Calculations on the divacancy (v_Si–v_Si) in silicon-I (charge -1, spin 1/2, about Cs symmetry, nucleus: Si with 4 Si at 2.36 to 2.37 Å, 3.9 Å from the atom with the most spin, mean of 2 alike) with PBEsol on HSE06 geometries (remark: the ground state is unsure; may not be the lowest state of this charge; another electronic state than HSE06's; may be spin-contaminated; not the lowest state that a search found) yield a net spin within the atom's Voronoi cell of 0.001 electrons.
With DD-PBE0 on HSE06 geometries, we obtain for interstitial Si (Si_i) in zinc-blende SiGe (an ordered alloy, charge -1, spin 1/2, about C1 symmetry, nucleus: Si with 1 Si at 2.37 Å and 3 Ge at 2.41 to 2.42 Å, 2.92 Å from the atom with the most spin) (remark: the state is in doubt; probably depends on the cell's size) a net spin within the atom's Voronoi cell of 0.036 electrons.
Calculations on a Ni interstitial defect (Ni_i) in monoclinic hafnium oxide [P2_1/c] (charge +1, spin 1/2, about Ci symmetry, nucleus: Ni with 4 O at 1.98 to 1.99 Å and 2 Hf at 2.47 to 2.48 Å, part of the defect and with the most spin) with DD-PBE0 on HSE06 geometries yield a net spin within the atom's Voronoi cell of 0.893 electrons.
With HSE06, we obtain for the B-Cu pair (B_Si–Cu_i) in α-quartz silica (charge -1, spin 1/2, about C2 symmetry, nucleus: Si with 4 O at 1.65 to 1.71 Å and 1 Cu at 2.34 Å, 2.34 Å from the atom with the most spin) (remark: this charge is never the stable one) a net spin within the atom's Voronoi cell of 0.229 electrons, a local s-channel spin population (PAW-sphere projection) of 0.034 electrons, a PAW-sphere p spin population of the atom of 0.056 electrons and a d-orbital spin population in the atom's PAW sphere of 0.024 electrons.
Calculations on a C dopant on a Si site (C_Si) in beta-silicon nitride (charge -1, spin 1/2, about C1 symmetry, nucleus: Si with 4 N at 1.73 to 1.75 Å, 2.71 Å from the atom with the most spin) with HSE06 (remark: this charge is never the stable one) yield a net spin within the atom's Voronoi cell of 0.017 electrons, a local s-channel spin population (PAW-sphere projection) of 0.003 electrons, a PAW-sphere p spin population of the atom of 0.005 electrons and a d-orbital spin population in the atom's PAW sphere of 0.003 electrons.
With r2SCAN on HSE06 geometries, we obtain for the B-F pair (B_C–F_C) in 4H-silicon carbide (4H polytype, charge +1, spin 1/2, on the quasi-cubic site of C and the quasi-cubic site of C, about C1 symmetry, nucleus: Si with 4 C at 1.87 to 1.90 Å, 3.12 Å from the atom with the most spin) (remark: this charge is never the stable one) a net spin within the atom's Voronoi cell of 0.016 electrons.
Calculations on an As dopant on a N site (As_N) in α-gallium nitride (charge +1, spin 1/2, about C1 symmetry, nucleus: Ga with 4 N at 1.96 to 1.97 Å, 3.27 Å from the atom with the most spin) with r2SCAN on HSE06 geometries yield a net spin within the atom's Voronoi cell of -0.001 electrons.